Simulation summary

Within ωB97X-D3(BJ), the protonolysis reaction Hf(CH$_3$O)$_3$F(g) + HF(g) → Hf(CH$_3$O)$_2$F$_2$(g) + CH$_3$OH(g) is found to have a first reactant's reacting Hf–O bond length of 1.92 Å, a Mayer bond order of the reacting Hf-O bond in the first reactant of 1.00, a Hirshfeld stockholder charge of the first reactant's hafnium atom of 0.91 e, a second reactant's reacting H–F bond length of 0.93 Å and a MBO(H–F) for the reacting bond in the second reactant of 0.97.